{"formula": "MoSe2", "sg": "P63/mmc", "xc": "r²SCAN+rVV10", "layer strain when freed [%]": 0.0, "layer spacing in the crystal [Å]": 6.55, "shortest contact between layers [Å]": 3.75}
{"formula": "NiTeS", "sg": "P3m1", "xc": "r²SCAN+rVV10", "layer strain when freed [%]": -3.4, "layer spacing in the crystal [Å]": 4.94, "shortest contact between layers [Å]": 3.23}
{"formula": "AgS8Ta4", "sg": "No. 6", "xc": "r²SCAN+rVV10", "layer strain when freed [%]": 0.0, "layer spacing in the crystal [Å]": 13.16, "shortest contact between layers [Å]": 3.47}
{"formula": "FIrSe2", "sg": "No. 156", "xc": "r²SCAN+rVV10", "layer strain when freed [%]": -0.3, "layer spacing in the crystal [Å]": 6.43, "shortest contact between layers [Å]": 3.17}
{"formula": "BaGa", "sg": "No. 166", "xc": "r²SCAN+rVV10", "layer strain when freed [%]": 0.3, "layer spacing in the crystal [Å]": 9.11, "shortest contact between layers [Å]": 5.05}
{"formula": "BiNiTe", "sg": "No. 156", "xc": "r²SCAN+rVV10", "layer strain when freed [%]": -0.5, "layer spacing in the crystal [Å]": 5.33, "shortest contact between layers [Å]": 3.58}
{"formula": "CrGeS3", "sg": "R-3", "xc": "r²SCAN+rVV10", "layer strain when freed [%]": -0.2, "layer spacing in the crystal [Å]": 6.24, "shortest contact between layers [Å]": 3.69}
{"formula": "Gd2GeCl2", "sg": "P-3m1", "xc": "r²SCAN+rVV10", "layer strain when freed [%]": -0.4, "layer spacing in the crystal [Å]": 9.11, "shortest contact between layers [Å]": 3.64}
{"formula": "Cl3I4Sb3Te", "sg": "No. 156", "xc": "r²SCAN+rVV10", "layer strain when freed [%]": 0.0, "layer spacing in the crystal [Å]": 6.68, "shortest contact between layers [Å]": 3.95}
{"formula": "Ba2Ni2Zn", "sg": "No. 166", "xc": "r²SCAN+rVV10", "layer strain when freed [%]": 0.7, "layer spacing in the crystal [Å]": 9.14, "shortest contact between layers [Å]": 4.06}
{"formula": "CIY", "sg": "No. 12", "xc": "r²SCAN+rVV10", "layer strain when freed [%]": 0.0, "layer spacing in the crystal [Å]": 10.45, "shortest contact between layers [Å]": 4.18}
{"formula": "Sr4Se3", "sg": "R-3m", "xc": "r²SCAN+rVV10", "layer strain when freed [%]": -0.7, "layer spacing in the crystal [Å]": 14.43, "shortest contact between layers [Å]": 4.35}
{"formula": "ZnIn2S4", "sg": "R3m", "xc": "r²SCAN+rVV10", "layer strain when freed [%]": 0.0, "layer spacing in the crystal [Å]": 12.22, "shortest contact between layers [Å]": 3.37}
{"formula": "MnGe2Te4", "sg": "R-3m", "xc": "r²SCAN+rVV10", "layer strain when freed [%]": 0.0, "layer spacing in the crystal [Å]": 13.77, "shortest contact between layers [Å]": 4.04}
{"formula": "AlNi5Se2", "sg": "No. 139", "xc": "r²SCAN+rVV10", "layer strain when freed [%]": -0.4, "layer spacing in the crystal [Å]": 9.15, "shortest contact between layers [Å]": 3.68}
{"formula": "PdRhSr6", "sg": "No. 38", "xc": "r²SCAN+rVV10", "layer strain when freed [%]": 0.0, "layer spacing in the crystal [Å]": 6.91, "shortest contact between layers [Å]": 4.31}
{"formula": "Ba2IrSi", "sg": "R3m", "xc": "r²SCAN+rVV10", "layer strain when freed [%]": 1.2, "layer spacing in the crystal [Å]": 9.00, "shortest contact between layers [Å]": 5.09}
{"formula": "LaFeP", "sg": "P4/nmm", "xc": "r²SCAN+rVV10", "layer strain when freed [%]": -0.3, "layer spacing in the crystal [Å]": 8.37, "shortest contact between layers [Å]": 4.42}
{"formula": "SrAl", "sg": "R-3m", "xc": "r²SCAN+rVV10", "layer strain when freed [%]": 0.6, "layer spacing in the crystal [Å]": 8.40, "shortest contact between layers [Å]": 4.64}
{"formula": "Bi2Pd", "sg": "No. 139", "xc": "r²SCAN+rVV10", "layer strain when freed [%]": -3.0, "layer spacing in the crystal [Å]": 6.52, "shortest contact between layers [Å]": 3.83}
{"formula": "Ba2IrZn", "sg": "No. 160", "xc": "r²SCAN+rVV10", "layer strain when freed [%]": 0.5, "layer spacing in the crystal [Å]": 8.49, "shortest contact between layers [Å]": 5.04}
{"formula": "BaCu", "sg": "No. 194", "xc": "r²SCAN+rVV10", "layer strain when freed [%]": -0.4, "layer spacing in the crystal [Å]": 8.21, "shortest contact between layers [Å]": 4.83}
{"formula": "strontium hexafluorophosphate", "sg": "No. 115", "xc": "r²SCAN+rVV10", "layer strain when freed [%]": -0.4, "layer spacing in the crystal [Å]": 7.30, "shortest contact between layers [Å]": 2.90}
{"formula": "BaIrNiSr", "sg": "No. 160", "xc": "r²SCAN+rVV10", "layer strain when freed [%]": 0.5, "layer spacing in the crystal [Å]": 8.21, "shortest contact between layers [Å]": 4.86}
{"formula": "SbSe2Zr2", "sg": "No. 166", "xc": "r²SCAN+rVV10", "layer strain when freed [%]": 0.0, "layer spacing in the crystal [Å]": 9.64, "shortest contact between layers [Å]": 3.76}
{"formula": "C10H6CaN4O4", "sg": "No. 141", "xc": "r²SCAN+rVV10", "layer strain when freed [%]": -0.4, "layer spacing in the crystal [Å]": 6.35, "shortest contact between layers [Å]": 2.40}
{"formula": "Al3H7S", "sg": "No. 156", "xc": "r²SCAN+rVV10", "layer strain when freed [%]": 0.0, "layer spacing in the crystal [Å]": 5.41, "shortest contact between layers [Å]": 3.16}
{"formula": "AuLaSTe", "sg": "No. 166", "xc": "r²SCAN+rVV10", "layer strain when freed [%]": -0.4, "layer spacing in the crystal [Å]": 12.00, "shortest contact between layers [Å]": 3.66}
{"formula": "GeHfTe", "sg": "No. 129", "xc": "r²SCAN+rVV10", "layer strain when freed [%]": -0.3, "layer spacing in the crystal [Å]": 9.91, "shortest contact between layers [Å]": 4.01}
{"formula": "Pd5SnTe2", "sg": "No. 139", "xc": "r²SCAN+rVV10", "layer strain when freed [%]": 0.2, "layer spacing in the crystal [Å]": 9.83, "shortest contact between layers [Å]": 3.75}
{"formula": "MgMn2O8", "sg": "No. 164", "xc": "r²SCAN+rVV10", "layer strain when freed [%]": -1.5, "layer spacing in the crystal [Å]": 5.32, "shortest contact between layers [Å]": 2.94}
{"formula": "Hf2SbSe2", "sg": "No. 166", "xc": "r²SCAN+rVV10", "layer strain when freed [%]": 0.0, "layer spacing in the crystal [Å]": 9.61, "shortest contact between layers [Å]": 3.78}